Simulation summary

We ran r²SCAN on Ge substituting for B in Al3B2As5 (I-4m2) (1 in 10) and found that its substitution energy is 0.09 eV.

We ran r²SCAN on Ge substituting for Ga (9-fold site) in Mg2Ga (P31c) (1 in 18) (remark: doubtful: the cells may differ in a second way, such as a distortion that only some of them made, so their differences needn't come from the stated change) and found that its substitution energy is -0.01 eV.